Calculated properties

* CsBe4P3 (P4/mmm): PET-OMat-S (machine-learned potential) softest optical mode frequency at q = 0 (negative if unstable) 61.46 cm^-1
* orthorhombic HgO: vdW-DF-cx (remark: doubtful: it relaxed to a cell whose proportions differ from the given one's by over 8%) softest optical mode frequency at q = 0 (negative if unstable) 38.58 cm^-1
* RhRuBaP2 (I-4m2, no. 119): hybrid DFT (HSE06) softest optical mode frequency at q = 0 (negative if unstable) 76.21 cm^-1
* Nb2LaSrO6 (I-42m, no. 121): DFT (PBEsol) softest optical mode frequency at q = 0 (negative if unstable) -66.72 cm^-1
* ScZr2Zn (I-4m2): hybrid DFT (HSE06) softest optical mode frequency at q = 0 (negative if unstable) -71.47 cm^-1
* Al2MnV (F-43m, no. 216): SG4 softest optical mode frequency at q = 0 (negative if unstable) 212.8 cm^-1
* Bi2LaLi3 (P-3m1, no. 164): optB88-vdW softest optical mode frequency at q = 0 (negative if unstable) 64.11 cm^-1
* solid hydrogen peroxide (HO) (P4_12_12, no. 92), at p = 6 GPa: r2SCAN+D3(BJ) softest optical mode frequency at q = 0 (negative if unstable) 126.3 cm^-1
* Al3NiRu2 (P4/mmm, no. 123): hybrid DFT (HSE06) softest optical mode frequency at q = 0 (negative if unstable) 122.4 cm^-1
* PbZrCaO5 (P-1, no. 2), +2.4% uniaxial deformation along [100], cell otherwise fixed: DFT (r2SCAN) softest optical mode frequency at q = 0 (negative if unstable) 50.10 cm^-1, relative permittivity εr (electronic contribution, averaged over directions) 4.824, static refractive index n(0) averaged over directions 2.196
* PbGeCl2I2 (P-1, no. 2), at the lattice parameters of SnPbCl2I2: rVV10 softest optical mode frequency at q = 0 (negative if unstable) 27.37 cm^-1
* Cu2RhIr (P4mm, no. 99): hybrid DFT (HSE06) softest optical mode frequency at q = 0 (negative if unstable) 115.8 cm^-1